Relaxed structures from a DFT study of Al on Zn's site next to Al on Zn's site in ZnS (F-43m)

They can include metastable forms and reference structures, such as a clean host or a free molecule. Learned potentials proposed many of the starting structures, and made any amorphous part.

A periodic cell (Al2S128Zn126), relaxed in DD-r2SCAN (18.4% exact exchange):
256
Lattice="-10.7866 10.7866 10.7866 10.7866 -10.7866 10.7866 10.7866 10.7866 -10.7866" pbc="T T T"
Zn 10.783 8.093 -8.092
Zn 8.088 10.79 -8.082
S 6.744 9.436 -6.735
Zn 5.396 5.389 -5.391
Zn 8.092 8.085 -5.391
Zn 5.419 10.783 -5.362
Zn 8.064 13.487 -5.414
S 12.137 6.752 -4.064
S 4.046 4.042 -4.043
S 6.745 6.737 -4.042
S 4.049 9.432 -4.034
S 9.439 9.436 -4.043
S 6.754 12.141 -4.026
S 4.048 14.835 -4.032
Zn 16.235 2.741 -2.731
Zn 2.696 5.382 -2.688
Zn 8.099 5.383 -2.705
Zn 13.527 5.449 -2.731
Zn 5.397 8.084 -2.69
Zn 10.791 8.088 -2.699
Zn 2.698 10.783 -2.689
Zn 8.099 10.786 -2.688
Zn 5.392 13.485 -2.686
Zn 2.698 16.18 -2.686
S 6.743 4.045 -1.35
S 12.138 4.127 -1.375
S 9.436 6.739 -1.35
S 1.345 4.037 -1.345
S 4.044 6.737 -1.345
S 1.347 9.436 -1.342
S 6.744 9.437 -1.345
S 4.045 12.134 -1.342
S 1.347 14.832 -1.342
Al 11.235 0.449 -0.369
Al 13.037 2.251 -0.365
Zn 16.212 -0.015 0.033
Zn 2.698 2.691 -0.001
Zn 8.056 2.71 0.033
Zn 18.875 2.695 -0.006
Zn 16.096 5.309 0.02
Zn -0.003 5.387 0.002
Zn 5.392 5.391 0.001
Zn 10.771 5.426 0.033
Zn 2.696 8.086 0.002
Zn 8.09 8.09 0.001
Zn 13.481 8.089 -0.006
Zn 5.395 10.786 0.003
Zn 2.702 13.489 0.005
Zn -0.001 16.182 0.002
S 9.598 -1.189 1.198
S 14.669 3.883 1.197
S 4.047 -1.345 1.348
S 20.22 -1.343 1.348
S 1.347 1.348 1.347
S 4.048 4.039 1.348
S 1.348 6.735 1.347
S 6.743 6.739 1.349
S 4.046 9.436 1.348
S 9.443 9.434 1.348
S 1.347 12.134 1.346
S 6.746 12.134 1.347
S 4.059 14.846 1.343
S 1.347 17.533 1.347
S 14.823 -1.341 1.366
S 6.737 1.34 1.357
S 17.531 1.355 1.357
S 9.445 4.037 1.366
S 12.141 6.745 1.357
S 12.134 1.348 1.647
Zn 10.767 -2.617 2.624
Zn 8.169 -0.019 2.624
Zn 16.098 2.714 2.624
Zn 13.5 5.312 2.624
Zn 5.416 -2.685 2.687
Zn 16.183 -2.701 2.706
Zn 2.698 0.002 2.694
Zn -0.003 2.694 2.694
Zn 5.393 2.692 2.704
Zn 2.698 5.389 2.695
Zn 8.085 5.397 2.706
Zn -0.009 8.08 2.69
Zn 5.393 8.088 2.697
Zn 10.79 8.089 2.704
Zn 2.695 10.786 2.693
Zn 8.093 10.784 2.695
Zn -0.001 13.483 2.693
Zn 5.401 13.491 2.69
Zn -2.699 16.18 2.697
Zn 2.704 16.189 2.69
Zn 13.541 -0.06 2.849
Zn 10.726 2.755 2.848
S 4.057 -4.033 4.031
S 9.456 -4.005 4.009
S 1.345 -1.343 4.04
S 6.781 -1.33 4.009
S 4.045 1.345 4.048
S -1.351 1.35 4.048
S 1.35 4.038 4.04
S 17.486 4.026 4.008
S -1.363 6.728 4.031
S 4.043 6.741 4.043
S 14.812 6.7 4.008
S 1.343 9.431 4.034
S 6.74 9.439 4.043
S -1.356 12.13 4.034
S 4.05 12.138 4.034
S 1.351 14.838 4.034
S -1.349 17.528 4.043
S 14.832 -4.049 4.052
S 12.123 -1.388 4.094
S 9.398 1.337 4.094
S 14.869 1.358 4.094
S 6.737 4.046 4.052
S 12.145 4.083 4.094
S 9.436 6.744 4.052
Zn 10.781 -5.369 5.372
Zn 2.704 -2.686 5.378
Zn 8.099 -2.688 5.375
Zn 13.485 -2.724 5.425
Zn -0.003 0.001 5.394
Zn 5.417 -0.005 5.372
Zn 10.784 -0.002 5.413
Zn 2.697 2.694 5.394
Zn 8.062 2.698 5.425
Zn 13.483 2.697 5.413
Zn -0.01 5.382 5.378
Zn 5.389 5.397 5.396
Zn 10.783 5.419 5.425
Zn 16.169 5.383 5.375
Zn -2.71 8.077 5.376
Zn 2.696 8.095 5.389
Zn 8.084 8.093 5.396
Zn 13.487 8.065 5.372
Zn -0.005 10.782 5.374
Zn 5.387 10.785 5.389
Zn -2.692 13.484 5.389
Zn 2.7 13.487 5.373
Zn -0.002 16.174 5.389
S 9.439 -6.728 6.728
S 6.75 -4.036 6.728
S 4.058 -1.347 6.728
S 1.347 1.348 6.741
S -1.364 4.042 6.728
S 4.042 4.047 6.743
S -4.056 6.731 6.728
S 1.344 6.731 6.723
S 6.736 6.745 6.745
S -1.358 9.429 6.725
S 4.033 9.448 6.74
S 9.435 9.44 6.743
S -4.057 12.131 6.723
S 1.347 12.135 6.71
S 6.751 12.137 6.722
S -1.339 14.821 6.74
S 4.052 14.839 6.725
S 12.128 -4.06 6.761
S 9.433 -1.353 6.755
S 6.726 1.342 6.761
S 12.134 1.347 6.754
S 9.432 4.049 6.752
S 12.14 6.755 6.761
Zn 8.095 -5.38 8.084
Zn 5.406 -2.691 8.084
Zn 10.783 -2.698 8.1
Zn 2.703 -0.003 8.08
Zn 8.088 -0.003 8.1
Zn -0.008 2.699 8.08
Zn 5.382 2.697 8.099
Zn 10.783 2.698 8.098
Zn -2.711 5.387 8.085
Zn 2.69 5.395 8.088
Zn 8.083 5.398 8.097
Zn -0.047 8.033 8.057
Zn -5.401 8.076 8.085
Zn 5.382 8.099 8.082
Zn 10.785 8.1 8.099
Zn -2.754 10.741 8.057
Zn 2.673 10.81 8.108
Zn 8.087 10.791 8.088
Zn -5.393 13.477 8.088
Zn 0.022 13.46 8.108
S 6.752 -6.725 9.44
S 4.061 -4.034 9.44
S 9.436 -4.047 9.446
S 1.351 -1.349 9.432
S 6.739 -1.35 9.446
S -1.342 1.35 9.442
S 4.037 1.346 9.442
S 9.436 1.348 9.445
S -4.045 4.045 9.446
S 1.343 4.045 9.432
S 6.737 4.045 9.441
S -6.742 6.742 9.446
S -1.367 6.729 9.44
S 4.044 6.743 9.437
S 9.437 6.745 9.441
S -9.437 9.445 9.442
S -4.058 9.421 9.44
S 1.344 9.356 9.411
S 6.739 9.437 9.436
S -6.742 12.13 9.432
S -1.431 12.131 9.411
S 4.126 12.138 9.411
Zn 10.784 -10.782 10.785
Zn 8.061 -2.725 10.794
Zn 0.004 -0.003 10.785
Zn 5.386 -0.002 10.789
Zn 10.778 -0.008 10.792
Zn -2.692 2.698 10.789
Zn 2.69 2.698 10.785
Zn 8.086 2.696 10.789
Zn -5.367 5.421 10.794
Zn 0 5.393 10.781
Zn 5.391 5.392 10.788
Zn -8.089 8.095 10.789
Zn 2.71 8.057 10.82
Zn 8.089 8.091 10.788
Zn -2.615 8.172 10.807
Zn -5.394 10.787 10.781
S 9.434 -6.747 12.135
S 6.696 -4.09 12.118
S 4.039 -1.352 12.135
S 9.422 -1.364 12.13
S 1.347 1.348 12.134
S 6.735 1.348 12.134
S -1.345 4.048 12.135
S 4.038 4.048 12.135
S 9.435 4.046 12.135
S 1.34 6.738 12.143
S 6.738 6.744 12.136
S -4.002 6.785 12.118
Zn 8.065 -5.406 13.474
Zn 5.38 -2.721 13.474
Zn 2.693 -0.002 13.481
Zn 8.08 -0.009 13.476
Zn 0.001 2.698 13.481
Zn 5.388 2.698 13.481
Zn -2.686 5.417 13.474
Zn 2.691 5.393 13.491
S 1.35 -1.35 14.834
S 6.728 -1.362 14.817
S -1.343 1.345 14.827
S 4.038 1.35 14.827
S 1.345 4.046 14.834
S 6.741 4.043 14.83
S -4.033 4.057 14.817
Zn 0.001 -0.002 16.181
Zn 5.381 -0.009 16.165
Zn -2.687 2.705 16.164
Zn 2.694 2.698 16.181
Zn -5.383 5.405 16.163
S 4.042 -1.363 17.515
S 1.347 1.348 17.527
Zn 2.698 -0.008 18.866
Zn -0.004 2.703 18.866
S -1.35 1.351 20.218

A periodic cell (Al2S128Zn126, charge +2), relaxed in r2SCAN:
256
Lattice="-10.7804 10.7804 10.7804 10.7804 -10.7804 10.7804 10.7804 10.7804 -10.7804" pbc="T T T"
Zn 10.816 8.066 -8.058
Zn 8.065 10.816 -8.065
S 6.752 9.431 -6.752
S 9.433 6.749 -6.75
S 14.821 6.737 -6.737
Zn 5.401 5.407 -5.401
Zn 10.782 5.393 -5.391
Zn 8.089 8.089 -5.384
Zn 5.393 10.78 -5.394
Zn 5.386 16.166 -5.386
S 9.431 4.047 -4.044
S 14.823 4.043 -4.043
S 4.041 4.054 -4.042
S 6.739 6.741 -4.043
S 12.124 6.737 -4.041
S 4.047 9.433 -4.048
S 9.431 9.431 -4.036
S 6.738 12.125 -4.043
S 4.043 14.819 -4.043
Zn 10.786 2.7 -2.698
Zn 16.157 2.696 -2.692
Zn 2.702 5.425 -2.702
Zn 8.086 5.393 -2.695
Zn 13.475 5.389 -2.694
Zn 5.394 8.094 -2.696
Zn 10.779 8.082 -2.688
Zn 2.697 10.78 -2.697
Zn 8.083 10.782 -2.688
Zn 5.39 13.468 -2.693
Zn 2.693 16.14 -2.694
S 4.033 17.516 -1.351
S 20.238 1.318 -1.316
S 9.439 1.35 -1.347
S 14.816 1.35 -1.347
S 6.729 4.035 -1.344
S 12.127 4.045 -1.347
S 1.347 4.061 -1.347
S 4.044 6.744 -1.344
S 9.428 6.735 -1.344
S 1.347 9.437 -1.347
S 6.738 9.434 -1.345
S 12.127 9.431 -1.347
S 4.044 12.125 -1.347
S 1.347 14.812 -1.347
Al -0.01 0.032 0.01
Zn 10.786 -0.001 0.002
Zn 16.142 0.002 0.002
Zn 2.682 2.735 -0.012
Zn 8.098 2.696 -0.002
Zn 13.469 2.7 0.004
Zn 18.829 2.729 0.043
Zn -0.008 5.425 0.008
Zn 5.387 5.397 -0.002
Zn 10.78 5.389 -0.001
Zn 2.695 8.099 0.001
Zn 8.081 8.084 0
Zn 13.476 8.082 -0.007
Zn -0.003 10.78 0.003
Zn 5.392 10.781 0.003
Zn 10.778 10.78 -0.006
Zn 2.698 13.462 0.004
Zn 0.001 16.14 -0.001
Zn 5.399 16.156 0.009
S 9.434 -1.347 1.349
S 14.816 -1.349 1.349
S 1.316 1.318 1.322
S 12.127 1.35 1.349
S 17.509 1.345 1.346
S 6.732 1.35 1.339
S 4.033 4.023 1.339
S 9.432 4.043 1.348
S 14.824 4.047 1.35
S -1.348 4.054 1.347
S 1.35 6.744 1.35
S 6.733 6.733 1.348
S 12.13 6.737 1.346
S 4.044 9.436 1.35
S 9.431 9.434 1.346
S 1.347 12.125 1.35
S -1.349 14.819 1.348
S 4.041 14.821 1.347
S 1.344 17.516 1.339
S -1.299 20.248 1.299
S 4.049 -1.345 1.355
S -1.353 9.433 1.353
S 6.74 12.131 1.35
Zn 5.411 -2.711 2.716
Zn 10.78 -2.697 2.699
Zn 16.164 -2.691 2.691
Zn 2.716 -0.033 2.737
Zn 8.09 -0.001 2.696
Zn 13.468 0.001 2.697
Zn -0.044 2.729 2.731
Zn 5.395 2.693 2.701
Zn 10.781 2.696 2.695
Zn 16.156 2.703 2.705
Zn -2.707 5.407 2.706
Zn 2.693 5.397 2.693
Zn 8.083 5.387 2.692
Zn 13.473 5.393 2.696
Zn -0.002 8.094 2.699
Zn 5.386 8.086 2.692
Zn 10.771 8.076 2.677
Zn -2.7 10.78 2.699
Zn 2.697 10.781 2.698
Zn 8.084 10.779 2.69
Zn 0.002 13.468 2.696
Zn 5.392 13.472 2.697
Zn -2.692 16.166 2.691
Zn 2.703 16.156 2.705
S 9.432 -4.047 4.047
S 14.823 -4.04 4.041
S 6.738 -1.343 4.044
S 12.125 -1.347 4.042
S 14.824 1.344 4.042
S 4.033 1.35 4.038
S 9.43 1.35 4.04
S -4.045 4.045 4.044
S 1.35 4.035 4.035
S 6.734 4.041 4.04
S 12.131 4.044 4.045
S -1.348 6.741 4.045
S 4.043 6.733 4.038
S 9.434 6.737 4.042
S 1.35 9.434 4.043
S 6.736 9.437 4.042
S -1.349 12.125 4.044
S 4.044 12.131 4.046
S -4.042 14.826 4.042
S 1.343 14.825 4.041
S 1.345 -1.346 4.056
S -1.347 1.345 4.051
S -4.058 9.431 4.058
Zn 10.758 10.747 5.349
Zn 5.392 -5.394 5.394
Zn 10.782 -5.383 5.393
Zn 2.703 -2.705 5.409
Zn 8.088 -2.694 5.394
Zn 13.476 -2.686 5.386
Zn -0.002 0.002 5.419
Zn 5.39 -0.001 5.396
Zn 10.777 0.001 5.388
Zn -2.705 2.703 5.404
Zn 2.692 2.696 5.404
Zn 8.083 2.692 5.388
Zn 13.473 2.688 5.39
Zn -0.001 5.393 5.392
Zn 5.386 5.387 5.388
Zn 10.771 5.376 5.381
Zn -2.689 8.089 5.395
Zn 2.694 8.084 5.387
Zn 8.064 8.07 5.369
Zn 13.439 8.066 5.363
Zn -5.371 10.816 5.371
Zn 0.006 10.782 5.389
Zn 5.384 10.779 5.39
Zn -2.682 13.484 5.381
Zn 2.694 13.476 5.391
Zn 8.08 13.473 5.385
S 6.742 -4.047 6.737
S 12.125 -4.036 6.736
S 4.043 -1.347 6.74
S 9.43 -1.344 6.736
S 12.127 1.345 6.736
S 1.347 1.35 6.744
S 6.734 1.35 6.736
S -1.35 4.047 6.737
S 4.042 4.043 6.738
S 9.433 4.041 6.739
S -4.056 6.749 6.739
S 1.35 6.735 6.734
S 6.736 6.737 6.74
S 12.131 6.736 6.747
S -1.342 9.431 6.737
S 4.04 9.434 6.737
S 9.425 9.436 6.731
S -4.035 12.126 6.74
S 1.347 12.13 6.737
S 6.743 12.131 6.747
S -6.788 9.467 6.787
Zn 10.719 8.031 8.025
Zn -5.355 13.51 8.043
Zn 10.792 -8.046 8.098
Zn 8.087 -5.383 8.088
Zn 5.394 -2.697 8.086
Zn 10.779 -2.681 8.085
Zn 2.696 -0.001 8.092
Zn 8.082 0.001 8.083
Zn -0.004 2.7 8.091
Zn 5.389 2.696 8.086
Zn 10.777 2.681 8.082
Zn -2.697 5.393 8.087
Zn 2.693 5.389 8.086
Zn 8.075 5.376 8.077
Zn -5.364 8.066 8.122
Zn 0.006 8.082 8.085
Zn 5.371 8.076 8.077
Zn 8.043 10.747 8.064
Al -8.077 10.812 8.076
Zn -2.668 10.782 8.084
Zn 2.688 10.78 8.084
S 6.745 -6.745 9.43
S 4.046 -4.046 9.43
S 9.431 -4.036 9.43
S 6.737 -1.347 9.431
S -1.349 1.35 9.433
S 4.043 1.35 9.433
S 9.43 1.345 9.433
S -4.045 4.044 9.429
S 1.347 4.045 9.433
S 6.739 4.044 9.437
S -1.347 6.737 9.43
S 4.04 6.737 9.436
S 9.441 6.736 9.437
S -4.03 9.434 9.431
S 1.347 9.431 9.433
S 6.724 9.434 9.436
S -9.434 9.5 9.433
S -6.764 12.098 9.402
Zn 8.058 8.066 10.745
Zn 5.388 -5.388 10.781
Zn 8.081 -2.686 10.782
Zn 5.391 0.001 10.774
Zn -2.695 2.696 10.78
Zn 2.698 2.7 10.775
Zn 8.084 2.688 10.778
Zn 0.001 5.389 10.78
Zn 5.39 5.393 10.779
Zn -8.025 8.031 10.841
Zn -2.677 8.076 10.79
Zn 2.687 8.082 10.782
Zn -5.349 10.747 10.802
S 6.735 -4.04 12.129
S 4.043 -1.349 12.122
S 6.736 1.344 12.129
S 1.347 1.35 12.122
S -1.348 4.043 12.129
S 4.044 4.047 12.129
S -4.043 6.737 12.127
S 1.344 6.735 12.132
S 6.75 6.749 12.128
Zn 2.696 0.002 13.448
Zn 5.385 -2.691 13.47
Zn 0.002 2.696 13.463
Zn 5.399 2.703 13.462
Zn -2.692 5.387 13.478
Zn 2.695 5.393 13.474
S 4.042 -4.031 14.836
S 1.349 -1.346 14.811
S 4.04 1.345 14.815
S -1.339 1.35 14.829
S -4.041 4.041 14.826
S 1.344 4.035 14.832
Zn 2.738 2.729 16.135
S 1.378 1.318 17.544
S -1.339 4.023 17.528

A periodic cell (Al2S128Zn126), relaxed in r2SCAN:
256
Lattice="-10.7804 10.7804 10.7804 10.7804 -10.7804 10.7804 10.7804 10.7804 -10.7804" pbc="T T T"
Zn 10.777 8.089 -8.088
Zn 8.084 10.784 -8.078
S 6.74 9.431 -6.731
Zn 5.393 5.386 -5.388
Zn 8.088 8.081 -5.388
Zn 5.418 10.777 -5.356
Zn 8.059 13.48 -5.412
S 12.129 6.749 -4.064
S 4.043 4.04 -4.041
S 6.74 6.734 -4.04
S 4.047 9.427 -4.032
S 9.434 9.43 -4.041
S 6.752 12.134 -4.022
S 4.046 14.827 -4.029
Zn 16.227 2.738 -2.729
Zn 2.695 5.378 -2.686
Zn 8.093 5.381 -2.705
Zn 13.517 5.447 -2.729
Zn 5.394 8.079 -2.688
Zn 10.785 8.083 -2.698
Zn 2.697 10.777 -2.687
Zn 8.095 10.779 -2.686
Zn 5.39 13.478 -2.684
Zn 2.697 16.171 -2.684
S 6.738 4.044 -1.35
S 12.127 4.126 -1.378
S 9.43 6.736 -1.35
S 1.344 4.034 -1.344
S 4.042 6.734 -1.344
S 1.347 9.431 -1.341
S 6.74 9.432 -1.344
S 4.043 12.127 -1.341
S 1.346 14.824 -1.341
Al 11.221 0.441 -0.353
Al 13.032 2.252 -0.353
Zn 16.203 -0.016 0.032
Zn 2.696 2.689 -0.002
Zn 8.051 2.71 0.032
Zn 18.864 2.693 -0.006
Zn 16.086 5.306 0.019
Zn -0.003 5.383 0.002
Zn 5.389 5.389 0.001
Zn 10.764 5.423 0.032
Zn 2.694 8.082 0.003
Zn 8.085 8.085 0.001
Zn 13.473 8.084 -0.006
Zn 5.392 10.78 0.003
Zn 2.701 13.482 0.005
Zn -0.001 16.173 0.003
S 9.595 -1.185 1.195
S 14.66 3.88 1.196
S 4.045 -1.344 1.347
S 20.208 -1.342 1.347
S 1.346 1.347 1.346
S 4.045 4.036 1.347
S 1.347 6.731 1.346
S 6.739 6.734 1.348
S 4.043 9.43 1.347
S 9.438 9.428 1.347
S 1.346 12.127 1.345
S 6.742 12.127 1.346
S 4.057 14.838 1.342
S 1.346 17.523 1.346
S 14.814 -1.34 1.366
S 6.733 1.34 1.356
S 17.52 1.354 1.356
S 9.44 4.034 1.366
S 12.134 6.74 1.356
S 12.127 1.347 1.664
Zn 10.762 -2.616 2.623
Zn 8.164 -0.017 2.623
Zn 16.09 2.712 2.624
Zn 13.492 5.31 2.624
Zn 5.413 -2.684 2.685
Zn 16.173 -2.699 2.704
Zn 2.696 0.002 2.692
Zn -0.003 2.692 2.692
Zn 5.39 2.69 2.702
Zn 2.696 5.385 2.692
Zn 8.081 5.393 2.704
Zn -0.009 8.076 2.688
Zn 5.391 8.083 2.695
Zn 10.784 8.084 2.702
Zn 2.694 10.78 2.692
Zn 8.089 10.778 2.692
Zn -0.001 13.475 2.692
Zn 5.398 13.483 2.688
Zn 2.702 16.179 2.688
Zn 13.536 -0.062 2.855
Zn 10.718 2.756 2.855
S 4.055 -4.031 4.028
S 9.45 -4.002 4.006
S 14.823 -4.046 4.049
S 1.344 -1.341 4.037
S 6.777 -1.33 4.005
S -1.35 1.35 4.045
S 4.043 1.344 4.045
S 1.349 4.035 4.037
S 6.734 4.043 4.049
S 17.476 4.024 4.006
S -1.362 6.724 4.028
S 4.041 6.737 4.04
S 9.43 6.74 4.049
S 14.803 6.697 4.006
S 1.342 9.426 4.031
S 6.737 9.433 4.04
S -1.355 12.123 4.031
S 4.048 12.132 4.031
S 1.351 14.829 4.031
S -1.348 17.518 4.04
S 12.115 -1.39 4.094
S 9.39 1.335 4.094
S 14.864 1.359 4.094
S 12.138 4.084 4.094
Zn 10.774 -5.366 5.369
Zn 2.702 -2.684 5.374
Zn 8.094 -2.686 5.372
Zn 13.478 -2.724 5.424
Zn -0.003 0.001 5.391
Zn 5.414 -0.005 5.369
Zn 10.778 -0.002 5.411
Zn 2.696 2.693 5.391
Zn 8.056 2.698 5.424
Zn 13.476 2.696 5.411
Zn -0.01 5.378 5.373
Zn 5.386 5.394 5.392
Zn 10.776 5.418 5.424
Zn 16.16 5.38 5.372
Zn -2.708 8.073 5.374
Zn 2.695 8.089 5.384
Zn 8.08 8.088 5.392
Zn 13.479 8.06 5.369
Zn -0.005 10.776 5.372
Zn 5.384 10.779 5.384
Zn -2.692 13.476 5.384
Zn 2.698 13.479 5.372
Zn -0.002 16.165 5.384
S 9.434 -6.724 6.724
S 6.746 -4.034 6.724
S 4.056 -1.346 6.724
S 1.346 1.347 6.737
S -1.363 4.04 6.724
S 4.04 4.044 6.739
S 9.427 4.047 6.749
S -4.053 6.728 6.724
S 1.344 6.725 6.716
S 6.733 6.741 6.74
S -1.357 9.424 6.722
S 4.033 9.441 6.734
S 9.43 9.434 6.739
S -4.056 12.125 6.716
S 1.346 12.127 6.708
S 6.748 12.13 6.716
S -1.34 14.813 6.734
S 4.05 14.831 6.722
S 12.12 -4.058 6.758
S 9.427 -1.353 6.751
S 6.722 1.34 6.758
S 12.127 1.347 6.751
S 12.133 6.752 6.758
Zn 8.09 -5.377 8.08
Zn 5.403 -2.69 8.08
Zn 10.777 -2.696 8.096
Zn 2.701 -0.004 8.075
Zn 8.084 -0.003 8.096
Zn -0.009 2.697 8.075
Zn 5.378 2.695 8.095
Zn 10.777 2.697 8.093
Zn -2.71 5.384 8.08
Zn 2.689 5.392 8.083
Zn 8.079 5.395 8.093
Zn -0.044 8.027 8.051
Zn -5.397 8.071 8.08
Zn 5.38 8.094 8.076
Zn 10.779 8.096 8.095
Zn -2.754 10.737 8.051
Zn 2.673 10.8 8.101
Zn 8.082 10.785 8.083
Zn -5.389 13.47 8.083
Zn 0.019 13.454 8.101
S 6.748 -6.722 9.434
S 4.058 -4.032 9.434
S 9.431 -4.045 9.441
S 1.35 -1.349 9.426
S 6.735 -1.349 9.441
S -1.341 1.349 9.437
S 4.034 1.345 9.437
S 9.431 1.347 9.439
S -4.042 4.043 9.441
S 1.342 4.043 9.426
S 6.733 4.042 9.436
S -6.738 6.739 9.441
S -1.366 6.726 9.434
S 4.043 6.739 9.43
S 9.431 6.741 9.436
S 1.347 9.348 9.402
S -9.432 9.44 9.437
S -4.055 9.415 9.434
S 6.735 9.43 9.43
S -6.738 12.123 9.426
S -1.433 12.127 9.402
S 4.126 12.127 9.402
Zn 10.777 -10.775 10.779
Zn 8.056 -2.724 10.788
Zn 0.004 -0.003 10.779
Zn 5.383 -0.003 10.783
Zn 10.772 -0.008 10.786
Zn -2.69 2.697 10.783
Zn 2.688 2.697 10.779
Zn 8.081 2.695 10.783
Zn -5.363 5.418 10.788
Zn 0 5.39 10.775
Zn 5.388 5.389 10.782
Zn -8.084 8.091 10.783
Zn 2.709 8.052 10.812
Zn 8.085 8.086 10.782
Zn -2.613 8.168 10.799
Zn -5.391 10.781 10.775
S 9.428 -6.743 12.128
S 6.691 -4.088 12.11
S 4.037 -1.352 12.128
S 9.416 -1.364 12.123
S 1.346 1.347 12.127
S 6.731 1.347 12.127
S -1.344 4.045 12.128
S 4.036 4.046 12.127
S 9.43 4.044 12.128
S 1.339 6.734 12.136
S 6.734 6.74 12.129
S -3.999 6.782 12.11
Zn 8.06 -5.403 13.466
Zn 5.377 -2.72 13.466
Zn 2.691 -0.003 13.473
Zn 8.075 -0.009 13.469
Zn 0.001 2.697 13.473
Zn 5.385 2.697 13.473
Zn -2.684 5.414 13.466
Zn 2.69 5.39 13.483
Zn 8.083 5.391 13.475
S 6.724 -1.361 14.809
S 1.349 -1.35 14.826
S -1.342 1.344 14.817
S 4.034 1.35 14.817
S 1.344 4.044 14.826
S 6.736 4.041 14.82
S -4.031 4.055 14.809
Zn 0.001 -0.002 16.171
Zn 5.377 -0.009 16.154
Zn -2.685 2.703 16.154
Zn 2.692 2.696 16.171
Zn -5.38 5.401 16.154
S 4.039 -1.362 17.504
S 1.346 1.347 17.517
Zn 2.697 -0.008 18.855
Zn -0.004 2.702 18.855
S -1.349 1.351 20.206
